Compound	Case	Functional	Remark	Length of the shortest adsorbate-to-surface N-Ta bond [Å]	Length of the shortest adsorbate-to-surface H-Ta bond [Å]	Length of the shortest adsorbate-to-surface Si-N bond [Å]	Largest change in Si–H bond distance upon adsorption [Å]	Largest change in Si–N bond distance upon adsorption [Å]	Largest change in C–N bond distance upon adsorption [Å]
SiH2(NMe2)2 adsorbed on bare cubic TaN(100), distorted	non-dissociative adsorption, θ = 0.65 nm⁻²	r²SCAN+rVV10	the thin slab distorts; the surface is metastable, as it has a lower form	2.46	2.04	1.74	0.131	0.109	0.032